Calculated properties

Formula  Symmetry  System  Theory  Remark  Result
PbHfO3  Pbam  -1% uniaxial strain along [010]  PBE  -  energy relative to the unstrained cell 1.005 meV/atom; uniaxial stress, positive in tension -2.095 GPa
CdHgSe2  P-4m2  +1% biaxial strain in the (001) plane  PBEsol  -  energy relative to the unstrained cell 0.502 meV/atom; mean in-plane stress, positive in tension 0.343 GPa
Co2NiSi6  P-3m1  -1.2% biaxial strain in the (0001) plane  PBEsol  doubtful  energy relative to the unstrained cell 4.028 meV/atom
α-NaAlO2  R-3m  -0.5% uniaxial strain along [1-100]  PBE+D3  -  energy relative to the unstrained cell 0.228 meV/atom; uniaxial stress, positive in tension -1.547 GPa